{"compound": "Sc2TiRu3Si3 (0 1 0)", "space_group": "Amm2", "system": "5.8 Å film", "method": "HSE06", "work function [eV]": 3.87}
{"compound": "HfPtPb", "system": "(110)-cut slab, about 11 Å thick, with Sn for the outermost Pb", "method": "GGA-PBEsol", "work function [eV]": 4.44}
{"compound": "Ni3InAl2", "space_group": "P4/mmm", "system": "(110) surface, 6.2 Å film", "method": "r²SCAN", "work function [eV]": 4.73}
{"compound": "Pt2CuGa (1 0 0)", "space_group": "I4/mmm", "system": "6.0 Å film", "method": "MS-PBEl", "work function [eV]": 4.87}
{"compound": "VSn (1 0 1)", "space_group": "I4/mmm", "system": "12.4 Å film", "method": "r²SCAN", "work function [eV]": 3.78}
{"compound": "BaPt2Al2 (1 0 0)", "space_group": "P4/nmm", "system": "8.9 Å film", "method": "HSE03+SOC", "work function [eV]": 3.31}
{"compound": "Y2IrGe", "system": "(010)-cut slab, about 8 Å thick (on the ordered crystal's own axes)", "method": "LDA", "work function [eV]": 3.40}
{"compound": "V3WCr (0 0 1)", "space_group": "C2/m", "system": "17.5 Å film", "method": "r²SCAN", "work function [eV]": 3.77}
{"compound": "AgZnGa", "system": "(11-20)-cut slab, about 9 Å thick, with Cu for the outermost Ag", "method": "r²SCAN", "work function [eV]": 4.36}
{"compound": "MnRuSe2", "space_group": "P-4m2", "system": "2D sheet, 2 layers", "method": "r²SCAN+D3(BJ)", "remark": "doubtful", "work function [eV]": 4.49}
{"compound": "In2Al (0 0 1)", "space_group": "C2/c", "system": "11.1 Å film", "method": "r²SCAN", "work function [eV]": 4.02}
{"compound": "WRh3Al2", "system": "(101) film, about 11 Å thick ({301} on the underlying tetragonal axes), with Ga for the outermost Al", "method": "GGA-PBEsol", "work function [eV]": 4.19}
{"compound": "CaLa", "system": "(110)-cut slab, about 10 Å thick ({100} on the underlying cubic axes)", "method": "BEEF-vdW", "work function [eV]": 2.96}
{"compound": "Hf2Pt3Pd (1 1 0)", "space_group": "P4mm", "system": "9.7 Å film", "method": "GGA-PBEsol", "work function [eV]": 4.52}
{"compound": "TaCo2Ni", "space_group": "R-3m", "system": "(0001) surface, 18.5 Å film", "method": "HSE06", "remark": "doubtful", "work function [eV]": 4.68}
{"compound": "Zr2Ta3Ge4 (0 1 0)", "space_group": "P2_1/c", "system": "13.9 Å film", "method": "HSE06", "work function [eV]": 3.60}